Calculated properties

formula & space group & case & functional & result \\
\hline
Ti6Mo2Zn & C2/m & (010) surface, ending in Ti6Mo2Zn over Ti6Mo2Zn & r²SCAN & outer atoms move out from slab middle (Mo) -0.12 Å; outer atoms move out from slab middle (Zn) -0.23 Å \\
VBaOF$_{4}$ & Fdd2, No. 43 & (110) facet, outermost layer OF, subsurface F & r2SCAN+U & outer atoms move out from slab middle (O) -0.10 Å; outer atoms move out from slab middle (F) -0.19 Å \\
Cd$_{2}$Ba$_{3}$As$_{4}$ & C2/m, No. 12 & (20$\bar{1}$) facet, outermost layer half a plane of Ba, subsurface As & r2SCAN+rVV10 & outer atoms move out from slab middle (Ba) -0.26 Å \\
Ga2GeS & I-42d & (001) surface, ending in half a plane of Ga over GeS & r²SCAN & outer atoms move out from slab middle (Ga) -1.15 Å \\
Sc3Te4 & C2/m & (100) surface, ending in half a plane of Sc over Te, Te, Sc and Sc & r2SCAN+rVV10 & outer atoms move out from slab middle (Sc) -0.45 Å \\
Ga$_{2}$CoMn & P4/mmm, No. 123 & (102) facet, outermost layer Ga, subsurface MnCo & r²SCAN & outer atoms move out from slab middle (Ga) 0.12 Å \\
rubidium oxalate & Pbam, No. 55 & (111) facet, outermost layer O, subsurface Rb & r²SCAN & outer atoms move out from slab middle (O) -0.37 Å \\
SnIn$_{2}$Te & I$\bar{4}$2d, No. 122 & (001) facet, outermost layer half a plane of In, subsurface SnTe & r2SCAN+rVV10 & outer atoms move out from slab middle (In) -1.14 Å \\
Ba$_{2}$P$_{7}$Cl & P2$_{1}$/m, No. 11 & (100) facet, outermost layer Cl, subsurface Ba and 2 P & r2SCAN+rVV10 & outer atoms move out from slab middle (Cl) -0.24 Å \\
NiAs-type vanadium phosphide & P6$_{3}$/mmc, No. 194 & (10$\bar{1}$0) facet, outermost layer P, subsurface 2 V & r²SCAN & outer atoms move out from slab middle (P) 0.01 Å \\
Zr$_{2}$N & P4$_{2}$/mnm, No. 136 & (110) facet, outermost layer Zr, subsurface Zr$_{2}$N$_{2}$ & r²SCAN & outer atoms move out from slab middle (Zr) -0.17 Å \\
Heusler TiCo$_{2}$Si & - & (110) facet, outermost layer TiCo2Si, subsurface TiCo2Si & r²SCAN & outer atoms move out from slab middle (Co) -0.13 Å; outer atoms move out from slab middle (Ti) 0.08 Å; outer atoms move out from slab middle (Si) -0.03 Å \\
Ge$_{5}$AsTe$_{4}$ & I4/mmm, No. 139 & (101) facet, outermost layer half a plane of Ge, subsurface Te, Ge, Te, Ge and As & r2SCAN+rVV10 & outer atoms move out from slab middle (Ge) -0.61 Å \\
vanadium dioxide & Pbca, No. 61 & (021) facet, outermost layer 2 O, subsurface 2 V & r²SCAN & outer atoms move out from slab middle (O) 0.03 Å \\
WYN$_{2}$ & Pnma, No. 62 & (112) facet, outermost layer N, subsurface N and YW & r²SCAN & outer atoms move out from slab middle (N) -0.25 Å \\
Zr$_{3}$C$_{2}$O & C2/m, No. 12 & (131) facet, outermost layer Zr$_{3}$C$_{2}$O, subsurface Zr$_{3}$C$_{2}$O & r²SCAN & outer atoms move out from slab middle (C) 0.01 Å; outer atoms move out from slab middle (O) -0.02 Å \\
Al$_{3}$NaCs$_{2}$F$_{12}$ & R$\bar{3}$m, No. 166 & (0001) facet, outermost layer half a plane of Na, subsurface Cs & r²SCAN & outer atoms move out from slab middle (Na) -0.49 Å \\
austenitic GaFeNi$_{2}$ & - & (111) facet, outermost layer half a plane of Ga, subsurface Ni & r²SCAN & outer atoms move out from slab middle (Ga) -0.15 Å \\
BeB$_{12}$C$_{2}$ & R$\bar{3}$m, No. 166 & (10$\bar{1}$4) facet, outermost layer half a plane of Be, subsurface 3 B & r²SCAN & outer atoms move out from slab middle (Be) -0.89 Å \\
double perovskite YbSr$_{2}$SbO$_{6}$ & - & (10$\bar{1}$) facet, outermost layer O, subsurface O and O & r²SCAN & outer atoms move out from slab middle (O) -0.36 Å \\
orthorhombic barium fluoride & Pnma, No. 62 & (011) facet, outermost layer F, subsurface F and Ba & r²SCAN & outer atoms move out from slab middle (F) -0.34 Å \\
CaGe & Cmcm, No. 63 & (010) facet, outermost layer Ca, subsurface Ge & r²SCAN & outer atoms move out from slab middle (Ca) -0.07 Å \\
CrInO$_{4}$F & C2/m, No. 12 & (11$\bar{1}$) facet, outermost layer O (out of CrO), subsurface Cr (out of CrO) and 2 O & r²SCAN & outer atoms move out from slab middle (O) -0.23 Å \\
AlW$_{2}$V & Ama2, No. 40 & (100) facet, outermost layer half a plane of W, subsurface VWAl & r²SCAN & outer atoms move out from slab middle (W) -0.09 Å \\
molybdenum dinitride & P6$_{3}$/mmc, No. 194 & (10$\bar{1}$2) facet, outermost layer MoN$_{2}$, subsurface MoN$_{2}$ & r²SCAN & outer atoms move out from slab middle (Mo) -0.15 Å \\
NbGdNaKO$_{5}$ & P4/nmm, No. 129 & (001) facet, outermost layer half a plane of K, subsurface O & r²SCAN & outer atoms move out from slab middle (K) -0.37 Å \\
VAlSbO$_{6}$ & P4$_{2}$nm, No. 102 & (100) facet, outermost layer 3 O, subsurface AlVSb & r2SCAN+U & outer atoms move out from slab middle (O) 0.10 Å \\
Pd$_{2}$PrSi$_{2}$ & I4/mmm, No. 139 & (001) facet, outermost layer half a plane of Pr, subsurface Si & r²SCAN & outer atoms move out from slab middle (Pr) -0.24 Å \\
IrLa$_{2}$NaO$_{6}$ & P2$_{1}$/c, No. 14 & (010) facet, outermost layer O, subsurface O and La & r²SCAN & outer atoms move out from slab middle (O) -0.19 Å \\
CuYBaSe$_{3}$ & Cmcm, No. 63 & (011) facet, outermost layer Cu, subsurface Se & r2SCAN+rVV10 & outer atoms move out from slab middle (Cu) -0.43 Å \\
Ta$_{5}$Sb$_{4}$ & I4/m, No. 87 & (110) facet, outermost layer Sb, subsurface Ta & r²SCAN & outer atoms move out from slab middle (Sb) 0.05 Å \\
In$_{2}$Au$_{2}$La & I4/mmm, No. 139 & (112) facet, outermost layer Au, subsurface LaIn$_{2}$ & r²SCAN & outer atoms move out from slab middle (Au) -0.45 Å \\